{"compound": "Na6Se7Sn2", "space_group": "No. 15", "method": "r2SCAN+rVV10", "magnetization M [μB/atom]": 0.0}
{"compound": "IrO2Tl", "space_group": "No. 166", "method": "HSE06+D3", "magnetization M [μB/atom]": 0.0}
{"compound": "Ba3FeN3", "space_group": "No. 176", "method": "r²SCAN", "magnetization M [μB/atom]": 0.0}
{"compound": "ScZn2Zr", "space_group": "No. 225", "method": "PBE", "magnetization M [μB/atom]": 0.0}
{"compound": "O8RuV3", "space_group": "No. 12", "method": "r2SCAN+U", "magnetization M [μB/atom]": 0.4}
{"compound": "CuGaTe4Zn2", "space_group": "No. 121", "method": "r²SCAN", "magnetization M [μB/atom]": 0.0}
{"compound": "AuF8Pb", "space_group": "No. 12", "method": "r²SCAN", "magnetization M [μB/atom]": 0.0}
{"compound": "Cs3AuGe4", "space_group": "Pmmn", "method": "r2SCAN+rVV10", "magnetization M [μB/atom]": 0.0}
{"compound": "Na2NiO2", "space_group": "No. 71", "method": "PBE", "magnetization M [μB/atom]": 0.0}
{"compound": "RbSnF3", "space_group": "P63mc", "method": "HSE06", "magnetization M [μB/atom]": 0.0}
{"compound": "Ba2NiO6Ta", "space_group": "No. 225", "method": "r2SCAN+U", "magnetization M [μB/atom]": 0.1}
{"compound": "B2O6SnTl2", "space_group": "No. 166", "method": "HSE06", "magnetization M [μB/atom]": 0.0}
{"compound": "K2Mo3O10", "space_group": "No. 15", "method": "r²SCAN", "magnetization M [μB/atom]": 0.0}
{"compound": "Ni2Se12Ta5", "space_group": "No. 12", "method": "r2SCAN+rVV10", "magnetization M [μB/atom]": 0.0}
{"compound": "CeMg2Si2", "space_group": "No. 123", "method": "r²SCAN", "magnetization M [μB/atom]": 0.2}
{"compound": "BaLiP", "space_group": "No. 194", "method": "r²SCAN", "magnetization M [μB/atom]": 0.0}
{"compound": "Cl6TaTl", "space_group": "No. 216", "method": "r2SCAN+rVV10", "magnetization M [μB/atom]": 0.0}
{"compound": "C6Ca", "space_group": "No. 166", "method": "r2SCAN+rVV10", "magnetization M [μB/atom]": 0.0}
{"compound": "K2MnS2", "space_group": "Ibam", "method": "r2SCAN+rVV10", "magnetization M [μB/atom]": 0.0}
{"compound": "Br3O3S2", "space_group": "No. 5", "method": "r2SCAN+D4", "magnetization M [μB/atom]": 0.0}
{"compound": "Cu2BeSiS4", "space_group": "I-4", "method": "r²SCAN", "magnetization M [μB/atom]": 0.0}
{"compound": "GdOs2Si2", "space_group": "No. 139", "method": "PBE", "magnetization M [μB/atom]": 1.4}
{"compound": "Ag5Ni2Sb2O10", "space_group": "C2/m", "method": "r2SCAN+U", "magnetization M [μB/atom]": 0.0}
{"compound": "HNSr2", "space_group": "No. 166", "method": "r2SCAN+rVV10", "magnetization M [μB/atom]": 0.0}